| compound | space group | system | theory | remark | result |
|---|---|---|---|---|---|
| amorphous mixed oxide of indium, gallium and zinc in the atomic proportions 10:1:1 | - | O atom (bonded to 4 In; 3.90 Å from the defect) at an O vacancy with one H 3.6 Å away (charge -1; as H on metal; the missing O was bonded to 3 In and 1 Zn; the metals nearest to the vacant site are In at 1.7 Å, In at 2.0 Å, In at 2.3 Å, In at 3.5 Å and In at 3.9 Å) | r²SCAN | not checked against measurements; a learned potential made the glass; it may ionize in a larger cell; metals trap two of the electrons, and in HSE06 such forms are almost never as stable as charge +1; without the cell's charged background, about 0.2 eV higher per unit of positive charge; with the core hole its sign may differ | initial-state O 1s binding energy relative to the average for oxygen in the defect-free film -0.04 eV; defect-induced initial-state shift in the O 1s binding energy of the same atom 0.01 eV |
| zinc blende AlN co-doped with 12.5% Mg and 12.5% Zr on the cation sites | - | cell and ions relaxed to zero stress, single Al36Mg6Zr6N48 SQS cell | r²SCAN+rVV10 | not checked against measurements | energy difference from the wurtzite phase, E − E_wurtzite 38.1 meV per formula unit |
| Zn/Si co-substituted GaN in the layered hexagonal phase, kept flat, with cation-site fractions of 16.7% and 16.7%, respectively | - | epitaxial constraint: wurtzite-phase (0001), biaxial strain 0%, single quasirandom configuration, Ga32Zn8Si8N48 | HSE06 on r²SCAN+rVV10 geometries | not checked against measurements | ΔE relative to the wurtzite film 564.1 meV per formula unit |
| SiGe (space group F-43m) doped with 7.3×10²⁰ cm⁻³ Zn occupying 3.12% of the Ge sublattice | - | neutral dopants arranged periodically in an ordered alloy, fixed undoped r2SCAN cell, without spin-orbit interaction | LAK on r²SCAN geometries | the same calculation in HSE06 missed its lab check | optical effective mass m*_opt (undoped host, rigid bands, same hole concentration) 0.363 mₑ; unscreened ħω_p (undoped host, rigid bands, same hole concentration) 2.36 eV |
| cubic Y2O3 | Ia-3 | F on O's site next to F on O's site, charge +1, spin 1/2, about C1 symmetry, nucleus: Y with 5 O at 2.21 to 2.35 Å and 1 F at 2.49 Å, 4.07 Å from the atom with the most spin, mean of 2 alike | r²SCAN on HSE06 geometries | this charge is never the stable one | Voronoi atomic spin population ρ 0.129 electrons |
| gaseous Ti(OMe)4(SMe2) | - | name: (dimethyl sulfide)tetramethoxotitanium | r²SCAN-D4//ωB97X-D3(BJ) | not checked against measurements | vertical ionisation energy (VIE) 7.99 eV; adiabatic ionisation potential (AIP) 7.37 eV; adiabatic EA 0.13 eV; vertical photodetachment energy of the anion 0.70 eV |
| reaction EtCpH* → (EtCp)* + H* on Al/Ru-terminated RuAl(110) | - | EtCpH: 1-ethylcyclopentadiene | RPBE//rev-vdW-DF2 | - | activation energy from the adsorbed reactant 0.58 eV; apparent activation barrier, referenced to the gas-phase reactant 0.07 eV |
| orthorhombic Ni2Si | Pnma, No. 62 | Ge solute, rich limits from the elemental reference phases or the onset of spontaneous vacancy formation, neglecting secondary compound phases | PBEsol on r²SCAN geometries | not checked against measurements | Q_int (equilibrium, Ni-rich, from the most stable site) 6.30 eV; Q_int (equilibrium, Si-rich, from the most stable site) 4.43 eV |